Calculated properties

crystal & case & functional & remark & result \\
\hline
single arsenic vacancy near the interface of fully strained In$_{0.5}$Al$_{0.5}$As on (001)-oriented In$_{0.5}$Ga$_{0.5}$As & 9.5 Å from interface 2 on the In$_{0.5}$Ga$_{0.5}$As side, at a site with 2 Ga and 2 In nearest neighbours & TASK & one site in one model; not converged with the cell's size; the same calculation in HSE06 missed its lab check & effective correlation energy U (charge 0) 0.00 eV; effective correlation energy U (charge -1) 0.42 eV \\
interstitial oxygen in amorphous InGaZnO$_4$ & at a site where it rests at charge 0 as a peroxide ion, with O bonded to Ga at 1.86 Å, Ga at 2.25 Å, and O bonded to Zn at 1.92 Å & hybrid DFT (HSE06) & a learned potential made the glass; not checked against measurements, and a related check on crystals missed; a single hole may be bound too weakly; one site in one model; includes a lasting rearrangement of the glass & effective correlation energy U -0.17 eV \\
H interstitial near the interface between HfO$_2$ and In-terminated InAs(001) & 7.1 Å into the InAs from interface 2, the lower cation-terminated (001) face of InAs against HfO2, bonded to 1 As at charge +1, bonded to 1 In at charge -1 & HISS & one site in one model; its depth differs with its charge; the same calculation in HSE06 missed its lab check & effective correlation energy U (charge 0) -1.05 eV \\
near-interface In vacancy at Al$_2$O$_3$ on cation-terminated In$_{0.5}$Ga$_{0.5}$As(001) & 9.3 Å into the In0.5Ga0.5As from interface 2, the lower cation-terminated (001) face of In0.5Ga0.5As against Al2O3, at a site bonded to 4 As & TASK & one site in one model; the same calculation in HSE06 missed its lab check & effective correlation energy U (charge -2) 0.31 eV \\
silicon vacancy close to the Si(001)/HfO$_2$ interface & 1.7 Å inside the Si from Si/HfO$_2$ interface 1 (top (001) face of Si), site with 4 bonds to Si & hybrid DFT (HSE06) & one site in one model; the defect moves or rebonds away from this site; includes a wider rearrangement of the stack; not converged with the cell's size; this method missed its lab check & effective correlation energy U (charge +1) 0.08 eV; effective correlation energy U (charge 0) 1.49 eV \\
Ga-on-Si substitutional defect near the amorphous SiO$_2$/amorphous InGaZnO$_4$ heterointerface & 1.3 Å from interface 1 in a-SiO$_2$, coordinated by 4 O & hybrid DFT (HSE06) & one site in one model; involves a charge at which the stack's own anions bond to each other; this method missed its lab check & effective correlation energy U (charge 0) -0.40 eV \\
extra H atom at an interstitial site near the amorphous Al$_2$O$_3$/amorphous SiO$_2$ interface & 2.6 Å inside a-Al$_2$O$_3$ from interface 1, coordinated by 1 O (q = +1) or 2 Al (q = -1) & HISS & one site in one model; includes a wider rearrangement of the stack; the H stays a proton, with its electrons on the stack's own atoms; its depth differs with its charge; the same calculation in HSE06 missed its lab check & effective correlation energy U (charge 0) -2.56 eV \\
O at an interstitial site near the interface between (1$\bar{1}$00)-oriented 4H-SiC and its SiO$_2$ overlayer & 5.5 Å into 4H-SiC from interface 2, bonded to 1 C + 1 Si at charge 0 and to 4 Si at charge -2 & hybrid DFT (HSE06) & one site in one model; its depth differs with its charge; this method missed its lab check & effective correlation energy U (charge -1) -1.86 eV \\
O_i near the o-Hf$_{0.5}$Zr$_{0.5}$O$_2$(100)/a-SiO$_2$ interface & 0.4 Å into the orthorhombic Hf0.5Zr0.5O2 from interface 2, bonded to 1 Hf + 1 Si + 1 Zr at charge +2, bonded to 1 Hf + 1 Si + 1 Zr at charge -2 & DFT (r2SCAN) & one site in one model; its rebonding leaves an atom further out short of a bond; the defect moves or rebonds away from this site; its depth differs with its charge; the same calculation in HSE06 missed its lab check & effective correlation energy U (charge +1) 0.33 eV \\
extra O atom at an interstitial site near the amorphous Al$_2$O$_3$/amorphous In$_3$GaZn$_2$O$_8$ interface & z = 5.6 Å into a-Al$_2$O$_3$ (z = 0 at interface 1), bonding neighbors: q = 0, 1 Al + 1 O, and q = -2, 3 Al & TASK & one site in one model; the defect moves or rebonds away from this site; its depth differs with its charge; the same calculation in HSE06 missed its lab check & effective correlation energy U (charge -1) 0.04 eV \\
V_O defect in the vicinity of the interface between a-Al$_2$O$_3$ and the (001) surface of SnO & 0.8 Å from interface 2 in a-Al$_2$O$_3$, coordinated by 2 Al & r²SCAN+rVV10 & one site in one model; includes a wider rearrangement of the stack; not converged with the cell's size; a lower structure may be missing; the same calculation in HSE06 missed its lab check & effective correlation energy U (charge +1) -0.37 eV \\
N-on-O substitutional defect near the amorphous Al$_2$O$_3$/amorphous InGa$_3$Zn$_2$O$_8$ heterointerface & 5.2 Å from interface 1 in a-Al$_2$O$_3$, coordinated by 4 Al & TASK & one site in one model; includes a wider rearrangement of the stack; not converged with the cell's size; the same calculation in HSE06 missed its lab check & effective correlation energy U (charge +4) -1.08 eV; effective correlation energy U (charge +3) 0.99 eV; effective correlation energy U (charge +2) -0.30 eV; effective correlation energy U (charge +1) -0.17 eV \\